DFT results

With hybrid DFT (HSE06), we obtain for Sb incorporated on the Se sublattice (site 4 of 7) in Bi8K2Se13 in P-1, triclinic (1 in 26) a calculated maximum bandgap in the neighbourhood of the Fermi energy of 0.661 eV and a calculated E_gap (HOMO-LUMO) of 0.000 eV. When undoped Bi8K2Se13 (β, P21/m) is measured, the optical gap is 0.59 eV (infrared absorption).
With hybrid DFT (HSE06), we obtain for a neutral Na monovacancy in NaPoSe2 in I41/amd, tetragonal (32-atom cell) a DOS near E_F (about ±0.4 eV) of 0.163 states/eV per atom.
Calculations on the neutral H interstitial in CdKSbCl6 in P312, trigonal (27-atom cell) with DFT (r2SCAN) yield a total spin moment per cell of 1 μB and a maximum atom-resolved spin moment of 0.423 μB.
With DFT-PBEsol, we obtain for AgIn2AsSe2 in I-4m2 a polycrystalline shear modulus in the Voigt-Reuss-Hill approximation of 17.34 GPa, a Hill Young's modulus E_H of 47.03 GPa, an elastic stiffness coefficient c11 of 84.48 GPa, an elastic stiffness coefficient c12 of 32.30 GPa, an elastic stiffness coefficient c13 of 46.74 GPa and an elastic stiffness coefficient c33 of 68.48 GPa.
Calculations on a (11-20) slab of Hg2NaKBr6 in R-3, rhombohedral (3.6 Å film) with DFT-PBEsol yield an E_surf of 0.09 J m-2.
With hybrid DFT (HSE06), we obtain for a (100) slab of SnCoY in Pnma, orthorhombic (7.2 Å film) (remark: doubtful) a calculated band gap of 0.35 eV.
With PBEsol+DMFT, we obtain for a (101) slab of Mn5Nb4Zr in P4/mmm, tetragonal (6.0 Å film) a maximum PM-phase persistent d-shell moment of 3.706 μB and a maximum equal-time d-shell moment of 3.821 μB.
Calculations on CaScIn6 in P4/mmm with DFT-PBEsol yield a DOS near E_F (about ±0.4 eV) of 0.475 states/eV per atom.
With DFT (LDA), we obtain for the (110) surface of IrRhCoAl3 in P4mm (6.2 Å film) (remark: doubtful) an electron work function of 5.01 eV.
Calculations on ZnRu6V5 in Cmmm, orthorhombic with DFT (r2SCAN) yield a lattice parameter along the a axis of 4.213 Å, a unit-cell edge length b of 12.65 Å, a c of 5.976 Å, a calculated density of 9.661 g/cm^3, a mean nearest-neighbor separation of 2.544 Å and a shortest interatomic distance of 2.534 Å.
Calculations on TcAg2Br6 in R-3, rhombohedral with HSE03 yield a calculated band gap of 0.00 eV.
With SOGGA, we obtain for A15 Cr3Si a DOS near E_F (about ±0.4 eV) of 0.691 states/eV per atom.